wurtzite-stannite MnCu2SiS4 / r²SCAN shifted to the HSE06 gap / static refractive index n(0): 2.47 / ε_∞: 6.11 / index of refraction at 589 nm: 2.61 / optical anisotropy Δn in the long-wavelength limit: 0.066 / Δn(589 nm): 0.085 / constringence: 13
orthorhombic NiCu3O6 (Cmmm, orthorhombic) / r²SCAN+U / λ_dip (reflectance): 550 nm / dip reflectance: 41 %
hexagonal GaCoNb (P63/mmc, hexagonal) / r²SCAN / Nb 4d partial density of states at the Fermi level per eV per Nb atom: 0.74 / Co 3d partial density of states at the Fermi level per eV per Co atom: 0.67 / Ga 4s partial density of states at the Fermi level per eV per Ga atom: 0.017 / Ga 4p partial density of states at the Fermi level per eV per Ga atom: 0.24
Ca8Si11 (Imm2) / r²SCAN / unscreened intraband plasma energy: 2.12 eV / smallest principal Drude plasma energy ħω_p: 1.24 eV / lowest bulk plasmon energy: 14.36 eV / solar absorptance of an opaque sample: 56 % / visible light transmittance of a 10 nm film: 36 % / width of the hyperbolic frequency range: 0.00 eV